Simulation summary

| compound | symmetry | theory | result | experimental value |
|---|---|---|---|---|
| lanthanum iron platinum silicide La2FePt3Si4 | P-4m2, tetragonal | r2SCAN | cell volume per atom 18.1 Å3/atom | - |
| intermetallic ScMgPdAg | F-43m, cubic | r2SCAN | per-atom electron population of the occupied Sc(3d) states 1.9; centre of gravity of the occupied Sc 3d states with respect to the Fermi energy -2.06 eV; per-atom electron population of the occupied Pd(4d) states 9.4; centre of gravity of the occupied Pd 4d states with respect to the Fermi energy -3.23 eV; per-atom electron population of the occupied Ag(4d) states 9.8; centre of gravity of the occupied Ag 4d states with respect to the Fermi energy -5.53 eV | - |
| Sc3O2N | Immm, orthorhombic | r2SCAN | plasma energy 5.98 eV; Fermi velocity v_F (rms) 7.12 ×10⁵ m/s; ρ_0 × λ 10.1 ×10⁻¹⁶ Ω m²; lowest Drude plasma frequency 5.21 eV; highest plasma frequency ω_p in any direction 6.69 eV; resistivity × MFP along the best axis 8.33 ×10⁻¹⁶ Ω m² | - |
| intermetallic VAl | Cmmm, orthorhombic | r2SCAN | compression modulus 113 GPa | - |
| FeTi2(PO4)3 | R-3c, rhombohedral | r2SCAN+U | electron density-of-states effective mass 15 m0; effective conduction band density of states (300 K) 1.4e+21 cm^-3; energy offset of the next same-spin conduction band 0.00 eV; energy distance to the bottom of the conduction band of opposite spin 1.20 eV; effective hole mass 12 m0; m_dh* 7.7 m0 | - |
| intermetallic Sc3MgCu8 | P3m1, trigonal | r2SCAN | Re(ε) at 633 nm -9.0; ε″(633 nm) 15 | - |
| zirconium iridium silicide Zr2IrSi2 | C2/m, monoclinic | r2SCAN | orbital-resolved DOS at E_F for Zr 4d (eV⁻¹ per Zr atom) 0.69; orbital-resolved DOS at E_F for Ir 5d (eV⁻¹ per Ir atom) 0.43; orbital-resolved DOS at E_F for Si 3p (eV⁻¹ per Si atom) 0.13 | - |
| NiGaO3 | P-1 | r2SCAN+U | elastic tensor component C24 12.7 GPa; elastic tensor component C25 2.8 GPa; elastic tensor component C26 2.9 GPa; elastic tensor component C34 15.2 GPa; elastic tensor component C35 -15.9 GPa; elastic tensor component C36 6.1 GPa | - |
| La3MgO | Cmmm | r2SCAN+rVV10 | orbital-resolved DOS at E_F for La 5d (eV⁻¹ per La atom) 0.97; orbital-resolved DOS at E_F for La 4f (eV⁻¹ per La atom) 0.10; orbital-resolved DOS at E_F for O 2p (eV⁻¹ per O atom) 0.050 | - |
| B2 MnZn | Pm-3m | r2SCAN | largest local spin moment inside an integration sphere 3.82 Bohr magnetons | Mn0.50Zn0.50 (alloy, β1, CsCl type, Pm-3m): ordered moment 3.4 μB (for Mn, canted, total Mn moment, neutron diffraction) |
| NH4Gd(C2O4)2·H2O | P2/c, monoclinic | r2SCAN+rVV10 | elastic tensor component C46 3.9 GPa | - |
| barium lanthanum palladium selenide BaLaPdSe3 | Cmcm, orthorhombic | r2SCAN+rVV10 | average Bader volume of Ba 26.9 Å3; average Bader volume of La 21.2 Å3; average Bader volume of Pd 21.2 Å3; average Bader volume of Se 32.1 Å3 | - |
| intermetallic Mg3PdPt2 | Cmmm, orthorhombic | r2SCAN | Re(ε) at 633 nm -10; ε″(633 nm) 14 | - |
| La4BiAsTe2 | P2/m, monoclinic | r2SCAN+rVV10 | elastic tensor component C44 51.5 GPa; elastic tensor component C55 50.2 GPa; elastic tensor component C66 35.3 GPa; elastic tensor component C15 -22.3 GPa; elastic tensor component C25 22.3 GPa; elastic tensor component C35 -0.7 GPa | - |
| Sc6PdP2S3 | C2/m, monoclinic | r2SCAN | plasma energy 2.68 eV; Fermi velocity v_F (rms) 3.38 ×10⁵ m/s; ρ_0 × λ 25.2 ×10⁻¹⁶ Ω m²; lowest Drude plasma frequency 2.09 eV; highest plasma frequency ω_p in any direction 3.25 eV; resistivity × MFP along the best axis 19.2 ×10⁻¹⁶ Ω m² | - |
| Sc4SiCBi | Cmcm, orthorhombic | r2SCAN | plasma energy 2.22 eV; Fermi velocity v_F (rms) 2.33 ×10⁵ m/s; ρ_0 × λ 25.3 ×10⁻¹⁶ Ω m²; lowest Drude plasma frequency 2.10 eV; highest plasma frequency ω_p in any direction 2.30 eV; resistivity × MFP along the best axis 23.3 ×10⁻¹⁶ Ω m² | - |